PET-MAD-S 1.6 (machine-learned potential) predicts that AlGaP2 (P3m1, trigonal) (with the lattice vectors of GaAlAs2) has a VRH shear modulus G of 44.54 GPa, a Hill-averaged Young's modulus of 103.3 GPa, an elastic stiffness constant C11 of 115.9 GPa, an elastic stiffness constant C12 of 25.35 GPa, an elastic stiffness constant C13 of 11.30 GPa and an elastic stiffness constant C33 of 127.9 GPa.
PET-OMat-S (machine-learned potential) predicts that Ta3Co2NiSi3 (P3m1) has a VRH shear modulus G of 63.31 GPa, a Hill-averaged Young's modulus of 169.5 GPa, an elastic stiffness constant C11 of 265.3 GPa, an elastic stiffness constant C12 of 109.3 GPa, an elastic stiffness constant C13 of 139.1 GPa and an elastic stiffness constant C33 of 270.7 GPa.